Simulation summary

ordered Sn0.4Ge0.6Te [C2/m], +0.5% biaxial strain in the (001) plane by PBEsol -> elastic strain energy 0.405 meV/atom, mean in-plane stress σ∥ (positive = tensile) 0.519 GPa
HfZrSnO6 [P3m1] by r2SCAN -> volume 11 Å^3/atom
zinc-blende BeSe [F-43m], +2% uniaxial strain along [110] by PBEsol -> static εr 8
ordered ZrS0.5Se1.5, 2D slab by HSE06 -> theoretical energy band gap 1.1 eV
Ti2Pd2GeSi [Pmn21] by PBE -> enthalpy of formation -0.8 eV atom⁻¹
GaAlAsSb [P3m1], -1.5% biaxial strain in the (0001) plane by PBE (remark: without LO-TO splitting) -> ω_max(Γ) 350 cm-1
Mg4TeSe3 [P-43m] by PET-OMat-S (machine-learned potential) -> volume 29 Å^3/atom
GeSc2Te4 [I-4m2] by HSE06 -> theoretical direct gap Eg,dir 0.719 eV
Mn3B [Cmcm] by MACE-MPA-0 (machine-learned potential) -> modulus of rigidity (Hill average) 131.4 GPa, Young's modulus E in the Hill approximation 329.8 GPa, νH 0.255, polycrystalline longitudinal sound velocity 7.224 km/s, vt (polycrystal) 4.141 km/s, Debye temperature ΘD from the average sound velocity 646.2 K
Sb2SeTe2, 2D slab, +2% uniaxial strain along a shortest lattice vector by HSE06@PBE -> theoretical energy band gap 0.9 eV
Ba2LaNbO6 [Fm-3m] by RPBE (remark: without LO-TO splitting) -> ω_max(Γ) 757 cm-1
MoRu11 [R32], +0.5% uniaxial strain along [1-100] by PBE -> unit-cell edge length c 25.83 Å, density ρ 11.99 g/cm³, mean nearest-neighbour (NN) spacing 2.652 Å, shortest Ru–neighbor distance in the first coordination shell 2.643 Å, maximum first-shell bond length around ruthenium 2.748 Å, average lateral strain -0.119 %
ordered Hf0.5Zr0.5 [P-6m2] by LDA -> near-Fermi-level density of states (DOS, window half-width ≈ 0.2 eV) 0.948 states/eV per atom, ⟨vF⟩ 3.040 10⁵ m/s
rutile HfO2 by GW (G0W0 from LDA) -> theoretical energy band gap 5.9 eV; vs experiment: HfO2 (phase not stated): band gap 5.9 eV
ZrTe2, 2D slab by PBE -> near-Fermi-level density of states (DOS, window half-width ≈ 0.2 eV) 0.302 states/eV per atom
ordered Sc0.75In0.25N [R-3m], +1.2% uniaxial strain along [1-100] by PBE -> volume 12 Å^3/atom
NaInH4 [R-3m] by PET-MAD-S 1.6 (machine-learned potential) (remark: without LO-TO splitting) -> ω_max(Γ) 1385 cm-1
LuYAl2O6 [P4/mmm], at 8 GPa by PBEsol -> volume 9 Å^3/atom
ordered W0.25Mo0.75S2 [Cm], -2% uniaxial strain along [010] by GFN1-xTB (tight binding) (remark: doubtful: it relaxed to a cell whose proportions differ from the given one's by over 8%) -> volume 17 Å^3/atom
Li2O [Pn-3m] by GW (G0W0 from PBE) -> theoretical direct gap Eg,dir 4.919 eV
CuSnO2 [P4mm], +3% biaxial strain in the (001) plane by rev-vdW-DF2 -> near-Fermi-level density of states (DOS, window half-width ≈ 0.2 eV) 0.537 states/eV per atom, ⟨vF⟩ 2.878 10⁵ m/s, elastic strain energy 16.34 meV/atom, mean in-plane stress σ∥ (positive = tensile) 5.175 GPa
Fe2Ga [Cmmm] by PBEsol -> volume 12 Å^3/atom
CsKAgBiBr6 [F-43m], +0.75% biaxial strain in the (110) plane by HSE06@PBE -> theoretical energy band gap 2.0 eV
4H-SiC, -2.4% biaxial strain in the (0001) plane, other dimensions held by GFN1-xTB (tight binding) -> theoretical direct gap Eg,dir 3.071 eV; vs experiment: unstrained SiC (cubic, F-43m): smallest direct gap 6.0 eV (300 K)